Calculated properties

Task: estimate the DFT-PBEsol result for a (1 0 0)-oriented surface of Ca3H2I4 (I4/mmm) (t_film = 8.9 Å).
Answer: surface energy 0.14 J/m2

Q: What does RPBE give for a neutral native Ge interstitial in β-Ge3N4 (28-atom host supercell, Ge-rich regime) (remark: doubtful: it includes the strain energy of another functional's geometry)?
A: The defect formation energy is 5.18 eV.

Task: estimate the DFT-PBEsol result for a (10-10)-oriented surface of Ti2NCl (P-3m1) (t_film = 5.3 Å).
Answer: surface energy 0.48 J/m2

Task: estimate the HSEsol result for W substituting for Ta in AlTaO4 (Pbcn) (1 in 8).
Answer: calculated widest gap near the Fermi level 2.688 eV, calculated gap between filled and empty levels 1.429 eV, net spin moment of the cell 1 μB and largest spin moment on one atom 0.432 μB

Task: estimate the DFT-PBEsol result for a Zr-on-Hf substitution in Hf2TiVN4 (Cmmm) (doped with 25% zirconium).
Answer: density of states within about 0.4 eV of the Fermi level 0.443 states/eV per atom, spin polarisation near the Fermi level 4.58 %, net spin moment of the cell 1.783 μB and largest spin moment on one atom 1.108 μB

Q: What does DFT-PBEsol give for a (1 0 0)-oriented surface of ZrGa3 (I4/mmm) (t_film = 3.9 Å)?
A: The work function is 3.97 eV.

Q: What does DFT-PBEsol give for a (0 1 0)-oriented surface of InGaAlP3 (Cm) (t_film = 3.9 Å)?
A: The calculated smallest direct gap is 2.027 eV.

Task: estimate the DFT-r2SCAN result for Nb2CP (P63/mmc).
Answer: volume 13.6 Å³/atom

Q: What does DFT-PBE give for a (11-20)-oriented surface of HfNbC2 (P-6m2) (t_film = 6.4 Å)?
A: The mean distance to the nearest neighbour is 2.141 Å, the distance between the film's outermost nuclei is 4.847 Å and the shortest distance between two atoms is 2.061 Å.

Q: What does DFT-PBEsol give for a (0 0 1)-oriented surface of MnP-type PdGe (Pnma) (t_film = 12.4 Å)?
A: The work function is 4.54 eV.

Q: What does DFT-PBE give for a (110) slab of CoPt (ca. 11 Å thick, outermost platinum exchanged for silicon)?
A: The work function is 4.32 eV.

Q: What does revPBE give for La2TaAsO8 (Cm)?
A: The energy of formation is -2.66 eV/atom.

Q: What does DFT-PBEsol give for ordered Ge0.75Si0.25 (R3m)?
A: The lattice constant a is 3.974 Å and the lattice constant c is 19.47 Å.

Task: estimate the DFT (LDA) result for a (11-20)-oriented surface of Ge5Si2C (P3m1) (t_film = 9.4 Å).
Answer: surface energy 0.95 J/m2

Q: What does DFT-PBEsol give for a (1 0 0)-oriented surface of MgCu2SnSe4 (C2/m) (t_film = 19.0 Å) (remark: doubtful: it includes the strain energy of another functional's geometry)?
A: The surface energy is 0.23 J/m2.

Task: estimate the DFT (LDA) result for a F-on-O substitution in anti-CdCl2-type Cs2O (25% F doping, +2% biaxial strain in the (0001) plane) (remark: doubtful: it relaxed to a cell whose proportions differ from the given one's by over 8%).
Answer: net spin moment of the cell 0.102 μB and largest spin moment on one atom 0.001 μB

Task: estimate the r2SCAN+D3(BJ) result for ZrPtS2Se2 (Pm).
Answer: mean electron mass 0.39 m_e

Task: estimate the rev-vdW-DF2 result for AlIn3Sb3N (R3m).
Answer: volume 28.5 Å³/atom

Task: estimate the DFT-PBEsol result for a (1 1 0)-oriented surface of CoNiSi2 (Pmm2) (t_film = 6.5 Å).
Answer: work function 4.91 eV

Q: What does DFT-r2SCAN give for a (1 1 0)-oriented surface of B2 RuTi (Pm-3m) (t_film = 12.9 Å)?
A: The surface energy is 2.82 J/m2.

Task: estimate the DFT-HSE06 result for a neutral Al antisite on the As site in ordered AlAs0.5P0.5 (P-4m2) (cell size N_atoms = 32).
Answer: calculated widest gap near the Fermi level 0.638 eV, calculated gap between filled and empty levels 0.638 eV, net spin moment of the cell 2 μB and largest spin moment on one atom 0.175 μB

Task: estimate the PBE+D3(BJ) result for an As-on-Se substitution (site 1 of 2) in ordered MoS0.5SeTe0.5 (P3m1) (doped with 12.5% arsenic).
Answer: lattice constant a 3.293 Å, lattice constant c 12.66 Å, mean distance from the doped site to its 3 nearest neighbours 2.516 Å and change in volume per atom -0.995 %

Task: estimate the DFT-PBE result for a neutral Bi vacancy in tetragonal zircon BiVO4 (I41/amd) (36-atom cell).
Answer: mean outward shift of the defect site's first shell of neighbours 0.086 Å and largest shift of a host atom 0.220 Å

Task: estimate the DFT-r2SCAN result for a neutral Ga antisite on the Se site (3-fold site) in lacunar spinel GaTa4Se8 (cell size N_atoms = 26).
Answer: density of states within about 0.4 eV of the Fermi level 0.299 states/eV per atom

Q: What does MACE-MPA-0 (machine-learned potential) give for Ta2Se3S2 (C2/m) (remark: doubtful: it includes the strain energy of another functional's geometry)?
A: The energy of mixing from Ta2S5 and Ta2Se5 in the C2/m structure is 2.501 meV/atom.

Task: estimate the rev-vdW-DF2 result for ordered NbW0.5Mo1.5S3Se3 (P-62m).
Answer: energy of formation -0.91 eV/atom

Q: What does HSEsol give for a 2D form of MgIn2Se4 (R-3m) (2L)?
A: The ionization energy is 5.97 eV.

Task: estimate the SevenNet-0 (machine-learned potential) result for a neutral Cd-on-Sc antisite in ScCdAlO4 (R3m) (28-atom cell, from the pure elements).
Answer: defect formation energy 7.24 eV

Task: estimate the DFT-PBE result for a Sn-on-Ti substitution in MAX-phase Ti2AlN (site fraction 1/16) (remark: doubtful: it includes the strain energy of another functional's geometry).
Answer: substitution energy 4.32 eV

Task: estimate the DFT-PBE result for a sheet of SnPtSSe3 (Pm) (1 layer) (remark: doubtful).
Answer: electron affinity 4.58 eV

Q: What does DFT-PBEsol give for a C-on-N substitution in zinc-blende HfN (site fraction 1/16)?
A: The density of states within about 0.4 eV of the Fermi level is 0.329 states/eV per atom.

Q: What does HSE06@PBE give for an Al-on-Ga substitution in GaN (site fraction 1/24)?
A: The calculated widest gap near the Fermi level is 3.302 eV and the calculated gap between filled and empty levels is 3.302 eV.
Experiment gives undoped GaN (P63mc) a band gap of 3.4 eV (bulk).